DFT results

crystal	symmetry	system	theory	remark	result
Zr2PdN	R-3m	-	TM	-	cell volume per atom 15.6 A^3/atom
HfMnRuRh	F-43m	-	SCAN	-	electronic DOS in a window of about ±0.2 eV centered on the Fermi energy 0.711 states/eV per atom; average electron speed at the Fermi level 3.160 10⁵ m/s; spin polarisation near the Fermi level 68.70 %; maximum spin magnetic moment on a single atom 3.961 μB
SrPbTi2SnO8	Cm	on the lattice of SrCaTi2SnO8	HSE06+BSE	-	exciton binding energy (lowest direct state) 0.584 eV; n(589 nm) with excitonic effects 2.324
Fe3PtNi2	P3m1	-	r²SCAN	without LO-TO splitting	highest-frequency Γ mode without LO–TO splitting 306 1/cm
Yb2AgRu3Si4	C222	-	r2SCAN-L	-	formation energy per atom -0.65 eV per atom
Sc2HfTe4	Cmmm	(001) plane strained biaxially by +2%	HSE06	-	electronic DOS in a window of about ±0.2 eV centered on the Fermi energy 0.457 states/eV per atom; strain-induced change in total energy 7.026 meV per atom; mean in-plane stress σ_∥ (positive = tensile) 1.999 GPa
Ta5Rh	C2/m	-	PET-OMat-S (machine-learned potential)	-	VRH shear modulus G 69.80 GPa; Young's modulus (Voigt–Reuss–Hill average) 188.2 GPa; Poisson's ratio (Voigt–Reuss–Hill average) 0.348; polycrystalline longitudinal elastic wave velocity v_l 4.339 km/s; speed of sound (shear waves, polycrystal) 2.092 km/s; Debye characteristic temperature from elastic data 269.8 K
Cr3N	P6_322	(0001) plane strained biaxially by -3%	HSE06	-	calculated E_g 0.00 eV